## Ir2 O8 Ru1 Ti1 in Pmmm
DFT (PBE) results
K_0: 251 GPa

## ZnCdGaIn3O8 in R3m
r²SCAN+D3(BJ) results
K_0: 160 GPa

## Al1 As2 Ga5 P4 in P3m1
DFT (PBE) results
K_0: 65 GPa

## Mo3 Ti1 in R-3m
EAM (force field) results
K_0: 213 GPa

## Cd1 O2 S1 Ti1 in P4/mmm
SevenNet-0 (machine-learned potential) results
K_0: 146 GPa

## B1 In1 P1 Sb1 in R3m
DFT (PBEsol) results
K_0: 77 GPa

## bcc Mo
DFT (r2SCAN) results
K_0: 272 GPa
measured: bulk modulus = 261.2 GPa (bcc, polycrystal, 298 K)

## cubic SnTe
PET-OMAD-S (machine-learned potential) results
K_0: 43 GPa
measured: bulk modulus = 43.5 GPa (cubic, 300 K)

## NaCl-type GaN
GFN1-xTB (tight binding) results
K_0: 115 GPa
measured: bulk modulus = 208 GPa (NaCl type, bulk material, high-pressure phase, high-pressure X-ray diffraction)

## KYS2 in R-3m
DFT (PBE) results
K_0: 43 GPa

## CdCl2-type CdBr2 in R-3m
rev-vdW-DF2 results
K_0: 20 GPa

## Hf1 O6 Pb2 Zr1 in P4/mmm
MACE-MPA-0 (machine-learned potential) results
K_0: 166 GPa